First-principles data

Calculations on the band of the O-H stretch of hydrogen-bonded OH bonded to Si (the lower in wavenumber of 2 such; one mode per cell) at the reacting site after the step Ge-O-H* + Hf(NMe2)4 → Ge-O-Hf(NMe2)3* + HNMe2 (earlier: GeCl4 binds at O-H and loses Cl as HCl, then H2O replaces the grafted group's Cl with OH, releasing HCl (three times)) on α-cristobalite SiO2(101) slab bearing 4.9 single silanols (≡Si-OH) per square nanometer of surface (cell covering 1.6 square nanometres) with DFT (PBEsol) (remark: not checked against measurements; the product may have lower forms; rough, from few k-points) yield a total in-plane IR intensity per cell (both components added) of 1400 km/mol.